First-principles data

- gas-phase dissociative electron attachment e⁻ + SnMe3(NEt2) → SnMe2(NEt2) + CH3⁻: ωB97M-V//ωB97X-D3(BJ) (remark: not checked against measurements) thermochemical threshold energy at 0 K 2.82 eV
- amorphous MoO3 with 4.1 OH/nm² (model of the native oxide on Mo), MoO2Cl2 adsorbed on a full inhibitor layer of 3-hexyne (bound by hexyne + H* → C6H11*; 2.7 per nm²), less one molecule per cell,, surface cell area 1.46 nm², p = 10 Pa: transition-state theory on r2SCAN+rVV10 (remark: not checked against measurements; one patch of a glass that a learned potential made; with estimated vibrations) log10 of the equilibrium fractional coverage by the intact molecule, ignoring reactions (400 °C) -8.8
- indium zinc oxide (amorphous, 2 In per 1 Zn), O atom (neighbours Zn at 2.01 Å (which has 4 O), In at 2.11 Å (5 O), In at 2.20 Å (5 O), In at 2.32 Å (4 O); 3.29 Å from the defect) at an O vacancy (charge 0; the missing O was bonded to 3 In; nearest metals In at 1.4 Å, In at 2.1 Å, In at 2.4 Å, In at 3.3 Å and In at 3.3 Å): r²SCAN (remark: such values missed their lab check; a learned potential made the glass; the sign means little, as η is near 1) quadrupole coupling C_Q of ¹⁷O 1.51 MHz, field-gradient asymmetry η 0.91
- TiN(111)/orthorhombic Hf0.5Zr0.5O2/TiN(111) stack with 5.6 additional O atoms per nm², N atom (bonded to 5 Ti at 2.00 to 2.15 Å; 2.1 Å from the defect's centre; 1.1 Å into the electrode from the electrode's outer plane that the polarization points towards) (the lower in binding energy of 2 such) at a Ti vacancy (in the electrode's outer plane that the polarization points towards) in a stack: r²SCAN (remark: one small model of the interface; the oxide has a head-to-head domain wall) Bader charge of N (ground state) -1.74 e
- F at the W/TiN coincidence phase boundary, (110) plane of W against the N-terminated (111) plane of TiN, solute coverage 1 atom per 0.99 nm², 14:13 coincidence cell, 0.8° rotation, TiN strained 0.8% and -2.2%: RPBE (remark: the same calculation in r2SCAN missed its lab check; an idealized interface, with no sites tried inside the TiN) Rice-Wang change in the work of separation per solute atom (negative if embrittling) (solute on the TiN fracture surface) -2.64 eV
- gaseous Nb(NH2)4, name: tetraamidoniobium: ωB97M-V//ωB97X-D3(BJ) (remark: not checked against measurements; a ground state's spin is unsure; the ion is at best metastable) adiabatic electron affinity -0.33 eV, anion vertical detachment energy 0.75 eV
- reduced-density amorphous InGaZnO4 (ρ = 4.75 g cm⁻³), In atom (bonded to 4 O; to 5 O without the defect; 2.37 Å from the defect) at an O vacancy holding two H (charge +2; as one H on metal and a hydroxyl; the missing O was bonded to 2 In and 1 Ga; nearest metals Ga at 1.7 Å, In at 2.0 Å, In at 2.4 Å, Ga at 3.3 Å and Zn at 3.8 Å): LAK on r2SCAN geometries (remark: such values missed their lab check, which had only other elements; a learned potential made the glass) quadrupole coupling C_Q of ¹¹⁵In -412 MHz
- atomic S adsorbed on bare C54-TiSi2(001), coverage 0.64 per nm²: r2SCAN+rVV10 (remark: the thin slab distorts; the surface is metastable, as it has a lower form) net Bader charge on the adsorbate -1.39 e, work function change on adsorption 0.03 eV, magnitude of the adsorbate's Hirshfeld spin moment 0.00 μB
- SiO2-on-silicon system with (111) substrate orientation, Si atom (bonded to 3 O at 1.62 to 1.66 Å and 1 Si at 2.55 Å; 1.4 Å from the defect's centre; 5.1 Å into the amorphous SiO2 from the interface) at an O vacancy (charge 0; 3.8 Å into the amorphous SiO2 from the interface) in a stack: r2SCAN ΔSCF on HSE06 geometries (remark: atoms' shifts narrowly missed their lab check; one small model of the interface; the frozen core made Si's shifts 12% too large in test molecules) core-level Si 2p binding-energy shift (relative to the same atom without the defect) -0.76 eV
- cubic Al1 As4 In3 in P-43m, Mo dopant on an In site, alloy with an ordered atomic arrangement: HSE zero phonon line (hole capture at charge 0) 0.83 eV, relaxation energy (hole capture at charge 0) 0.21 eV, mean phonon energy (hole capture at charge 0) 23 meV, lower bound on the Huang Rhys factor (hole capture at charge 0) 9.1, classical barrier to nonradiative capture (hole capture at charge 0) 0.45 eV, emission peak if radiative (hole capture at charge 0) 0.62 eV
- tetragonal N1 W2 in I4_1/amd, random distribution of H on the N sublattice, defect-to-lattice-site ratio 12.0:100, corresponding to 36% of the nitrogen positions: LDA on PBEsol geometries density of states at the Fermi level 0.43 states/(eV atom)
- CoSi2 in Fm-3m, free-standing 0.75 nm thick (110) film, 4 atomic layers, with 5 O atoms/nm² adsorbed in an ordered layer on the top face, 300 K, current along [1-10]: r²SCAN (remark: not checked against measurements) ballistic conductance per width 6.10 G₀/nm, ballistic conductance per cross-sectional area 0.629 ×10¹⁵ S/m², ratio to the bulk's ballistic conductance per area 0.787, ratio to the bulk's conductivity (at the same constant relaxation time) 0.532, ratio to the clean film's ballistic conductance (along the same crystal direction) 0.840
- monoclinic (P21/c) HfO2 with Yb on 12.5% of the cation sites and compensating vacancies on 3.12% of the O sites, stress-free, one quasi-random Hf28Yb4O62 cell: r2SCAN+rVV10 (remark: not checked against measurements) energy relative to the polar Pca21 phase -22.5 meV per formula unit
- monoclinic Hf1 O4 Zr1 in Pc, H at an interstitial site, total spin moment of 1 μB in the 0 charge state and 0 μB in the -1 charge state: HISS (remark: one charge is never the lowest (negative U); a lower electronic state was found; the host also self-traps holes; such values missed their lab check) vertical emission energy if radiative (hole capture at charge -1) 1.07 eV
- cubic Cu in Fm-3m, adsorbed H* on the (111) facet, unreconstructed (332) vicinal face with 11.7 Å terraces, close-packed B ledges (triangular microfacets) decorated with one hydrogen atom per 7.6 Å, each in an fcc hollow and attached to 2 edge-row and 1 terrace Cu: GGA-PBEsol height above the unrelaxed step edge 0.90 Å, offset from the unrelaxed step edge towards the lower terrace -0.69 Å, shortest H-Cu distance 1.72 Å
- the reaction Ti(C2H5)I3* → TiI3* + C2H5* on Al-terminated Al3Ti(110): harmonic transition-state theory on r2SCAN+rVV10//rev-vdW-DF2 (remark: the same calculation in rev-vdW-DF2 missed its lab check on barriers; may include the slab's own magnetism; the saddle has no imaginary mode on a rigid slab) log10 of the forward rate constant in s⁻¹ (200 °C) 10.0, log10 of the forward rate constant in s⁻¹ (300 °C) 10.6, log10 of the forward rate constant in s⁻¹ (400 °C) 11.0
- amorphous Si2N2O surface (NH2: 1.7 nm⁻², OH: 3.4 nm⁻², NH: 3.4 nm⁻²) with adsorbed HBr, molecular adsorption, coverage 0.85 nm⁻²: r2SCAN+rVV10 (remark: not checked against measurements; one small patch, and a learned potential made the glass; the surface is metastable, as it has a lower form; at best metastable, as a reacted form is lower in r2SCAN+rVV10) adsorption energy (negative if bound) -0.51 eV
- cubic Y2O3, B dopant on an Y site, Wyckoff 8a site, 6-fold coordinated by O, mean neighbour distance 2.28 Å: HSE (remark: this charge state isn't settled) distance from the B atom to its nearest neighbour, O (charge +4) 1.40 Å, displacement of the B atom from the lattice site (charge +4) 1.18 Å, distance from the B atom to its nearest neighbour, O (charge +3) 1.38 Å, displacement of the B atom from the lattice site (charge +3) 1.26 Å, distance from the B atom to its nearest neighbour, O (charge +1) 1.39 Å, displacement of the B atom from the lattice site (charge +1) 1.24 Å
- gaseous ScCl: PBE0-D3(BJ) (remark: a ground state's spin is unsure) dipole moment 3.46 D, HOMO energy -4.97 eV, computed HOMO-LUMO gap 2.84 eV, zero-point energy 2.5 kJ/mol, standard entropy at 298 K 235 J/(mol K), harmonic wavenumber of the strongest infrared band 422 cm-1
- normal-density amorphous SiO2 generated by bond switching, one NH3 molecule, most stable location in one simulation box, center-to-nearest-atom distance in undisturbed glass: 2.11 Å, shortest contact: N···Si 1.90 Å: r2SCAN on r2SCAN+rVV10 geometries (remark: not checked against measurements; the glass is a bond-switching model) solution energy (from the free gas, negative if bound) -0.70 eV
- surface reaction CH3C(CH)CHC(CH)CH3(ads) + O(ads) → CH3C(C)CHC(CH)CH3(ads) + OH(ads) on Ru(10-15): r2SCAN+rVV10//rev-vdW-DF2 (remark: the same calculation in rev-vdW-DF2 missed its lab check) activation barrier from the separately adsorbed reactants 1.10 eV
- gas-phase ion-pair formation e⁻ + AlH3(OMe2) → AlH2(OMe2)⁺ + H⁻ + e⁻: PBE0-D3(BJ)//ωB97X-D3(BJ) (remark: not checked against measurements) thermochemical threshold energy at 0 K 8.28 eV
- hafnium atom replacing molybdenum next to a missing sulfur atom in a free-standing 2H-MoS2 monolayer: HSE (remark: not checked against measurements) binding energy (positive if they attract) (between neutral defects) 0.39 eV
- gaseous MoOI2⁻, doublet, anion of: diiodooxomolybdenum: PBE0-D3(BJ)//ωB97X-D3(BJ) electronic energy of the quartet relative to the doublet 0.05 eV
- gas-phase dissociative ionization e⁻ + Sb(vinyl) → Sb + C2H3⁺ + 2 e⁻: PBE0-D3(BJ)//ωB97X-D3(BJ) (remark: not checked against measurements) thermochemical threshold energy at 0 K 11.21 eV
- CaPdPb in Pnma, r2SCAN structure, axes b < a < c: HSE ballistic conductance per area (across the (001) plane) 0.387 ×10¹⁵ S/m², ballistic conductance per area (across the (100) plane) 0.303 ×10¹⁵ S/m², ballistic conductance per area (across the (010) plane) 0.369 ×10¹⁵ S/m², ballistic conductance per area (across the (110) plane) 0.352 ×10¹⁵ S/m², ballistic conductance per area (across the (101) plane) 0.364 ×10¹⁵ S/m², ballistic conductance per area (across the (011) plane) 0.390 ×10¹⁵ S/m²
- reaction Ni(acac)2* → Ni(acac)* + acac* on Al/Ni-terminated NiAl(110) precovered with 12.2 Al per nm², 1.64 nm² cell, acac: acetylacetonate: r2SCAN+rVV10//rev-vdW-DF2 (remark: the same calculation in rev-vdW-DF2 missed its lab check on clean surfaces' barriers; the barrier may be far too high, as the path may not begin at the reactant's lowest pose; the saddle has no imaginary mode on a rigid slab; the saddle is mainly another motion than the bond's breaking) energy of the transition state relative to the gas-phase reactant -3.41 eV
- RhAl in Pm-3m, randomly placed interstitial O atoms, 6.1 per 100 lattice sites: GGA-PBEsol root-mean-square displacement of the atoms from their lattice sites 0.18 Å, largest principal strain against the perfect crystal at equal volume (in any cell, uncertain by up to 2 points) 1.7 %, mean number of Al neighbors of an interstitial 2.1, mean number of Rh neighbors of an interstitial 1.9
- Mg on the Al site at the (112)[1-10] symmetric tilt grain boundary in θ-CuAl2, X_Al substitutional at the GB, distance to GB plane 2.8 Å, one X atom per 0.83 nm²: r²SCAN (remark: not checked against measurements) segregation energy from a substitutional site in bulk CuAl2 (negative if bound) -0.21 eV
- a-HfO2 surface, OH coverage 6.7 nm⁻², reaction O-H* + AlCl3 → O-AlCl2* + HCl (first ligand exchange), 1.19 nm² surface cell: HSE06-D3(BJ)//r2SCAN+rVV10 (remark: not checked against measurements; one patch of a glass that a learned potential made) reaction energy (from the separated reactants to the separated products) -1.85 eV, reaction energy (from the separated reactants to the separated products, at the best site found) -2.08 eV, reaction energy (from the separated reactants to the adsorbed products, before desorption) -2.36 eV, desorption energy of the gaseous product 0.52 eV
- clean Ru(0001) vs. amorphous HfO2 with 6.7 OH/nm², initial uptake of HfCl4 after the inhibitor C6H6 (100 Pa; a layer with a one-molecule gap in each cell wherever it stays), under 10 Pa of precursor: transition-state theory on rev-vdW-DF2//r2SCAN+rVV10 (no better than guessing on published processes) (remark: this method missed its lab check on sticking probabilities; first steps on ideal surfaces, not a film's selectivity; one patch of a glass that a learned potential made; this approach missed its lab check on selectivity; uptake on HfO2 may be too high; uptake on Ru(0001) may be too high) log10 of the uptake rate on Ru(0001) over that on HfO2 (150 °C) 0.0
- an N dangling bond (backed by two Si and one Ga) near the interface of Si3N4 on the polar faces of Al0.25Ga0.75N, 1.1 Å into the amorphous Si3N4 from interface 1, the metal face, (0001), of Al0.25Ga0.75N against Si3N4, total charge 0, reaction: N• + H2 → N-H + H: LC-ωPBE + transition-state theory with a kT/h prefactor (remark: one path at one site in one model; the released atom ends up bonded, not free; not checked against measurements) log10 of the zero-point-corrected reverse rate per second (at 125 °C) -13.0, log10 of the zero-point-corrected reverse rate per second (at 400 °C) -2.2